Simulation summary

Q: What does r2SCAN meta-GGA give for BiRh2Sb [Pmn2_1]?
A: The net spin moment is 0.00 Bohr magnetons per atom.

Q: What does r²SCAN+U give for Cr2O7Sc2 [C2/m]?
A: The net spin moment is 0.00 Bohr magnetons per atom.

Q: What does r2SCAN meta-GGA give for CeVO4 [P3121]?
A: The net spin moment is 0.17 Bohr magnetons per atom.

Q: What does r²SCAN0 give for BaSr2PbF8 [I4/mmm]?
A: The net spin moment is 0.00 Bohr magnetons per atom.

Task: estimate the PBE0 result for Ba5F32Pb11 [Pm].
Answer: net spin moment 0.00 Bohr magnetons per atom

Task: estimate the DFT (PBE) result for Ca5Hg3 [I4/mcm].
Answer: net spin moment 0.00 Bohr magnetons per atom

Q: What does DFT (PBE) give for Sc2Te [P-3m1]?
A: The net spin moment is 0.35 Bohr magnetons per atom.

Q: What does r²SCAN+rVV10 give for ordered CuTa0.5Nb0.5Se2 [P3m1]?
A: The net spin moment is 0.00 Bohr magnetons per atom.

Task: estimate the r2SCAN meta-GGA result for AlC3Ta2Ti2 MAX phase.
Answer: net spin moment 0.00 Bohr magnetons per atom

Task: estimate the r2SCAN meta-GGA result for Al3Ni2Sc [P6/mmm].
Answer: net spin moment 0.00 Bohr magnetons per atom

Task: estimate the DFT (PBE) result for Al2CuLiS4 [Pc].
Answer: net spin moment 0.00 Bohr magnetons per atom

Task: estimate the DFT (PBE) result for Y2Hf3Os3Ir2 [P4mm].
Answer: net spin moment 0.00 Bohr magnetons per atom

Task: estimate the r²SCAN+U result for Ni7O10Zn2 [C2/m] (remark: the magnetic order is undecided).
Answer: net spin moment 0.00 Bohr magnetons per atom

Task: estimate the r2SCAN meta-GGA result for NiSi2Y [Immm].
Answer: net spin moment 0.00 Bohr magnetons per atom

Task: estimate the r2SCAN meta-GGA result for CoIr4Re [Amm2].
Answer: net spin moment 0.00 Bohr magnetons per atom

Q: What does r²SCAN+U give for Cl5NiRb3 [P6_3/mcm] (remark: the magnetic order is undecided)?
A: The net spin moment is 0.22 Bohr magnetons per atom.

Q: What does HSE06 hybrid DFT give for CsSnBi [P63mc]?
A: The net spin moment is 0.00 Bohr magnetons per atom.

Task: estimate the r2SCAN meta-GGA result for NaO4V2 [P2_1/m].
Answer: net spin moment 0.43 Bohr magnetons per atom

Task: estimate the r²SCAN+rVV10 result for CsLuMgO3 [Cmcm].
Answer: net spin moment 0.00 Bohr magnetons per atom

Task: estimate the HSE06 hybrid DFT result for As2Ca2CuSbZn2 [P6_3/mmc].
Answer: net spin moment 0.00 Bohr magnetons per atom

Q: What does r2SCAN meta-GGA give for LiSiB [P63mc]?
A: The net spin moment is 0.00 Bohr magnetons per atom.

Task: estimate the HSE06 hybrid DFT result for KBBF (potassium beryllium fluoroborate).
Answer: net spin moment 0.00 Bohr magnetons per atom

Task: estimate the r2SCAN meta-GGA result for CuRh2Si [Fm-3m].
Answer: net spin moment 0.00 Bohr magnetons per atom

Task: estimate the DFT (PBE) result for NaRhO2 [R-3m].
Answer: net spin moment 0.00 Bohr magnetons per atom

Task: estimate the r²SCAN+rVV10 result for Cs2F6NaSb [P4/nmm].
Answer: net spin moment 0.00 Bohr magnetons per atom

Q: What does r2SCAN meta-GGA give for HfLu2O5 [Cc]?
A: The net spin moment is 0.00 Bohr magnetons per atom.

Q: What does r2SCAN meta-GGA give for W2Be3Si [P63/mmc]?
A: The net spin moment is 0.00 Bohr magnetons per atom.

Q: What does DFT (PBE) give for CaCdSn [P6_3mc]?
A: The net spin moment is 0.00 Bohr magnetons per atom.

Task: estimate the r²SCAN+rVV10 result for ordered Rb0.75Li0.25BeAs [P-3m1].
Answer: net spin moment 0.00 Bohr magnetons per atom

Q: What does DFT (PBE) give for AlCa2LiSn2 [Pmc2_1]?
A: The net spin moment is 0.00 Bohr magnetons per atom.

Task: estimate the r2SCAN meta-GGA result for BaC2N2 [P4_2/nmc].
Answer: net spin moment 0.00 Bohr magnetons per atom

Task: estimate the HSE06 hybrid DFT result for B2BeO6Si [P1].
Answer: net spin moment 0.00 Bohr magnetons per atom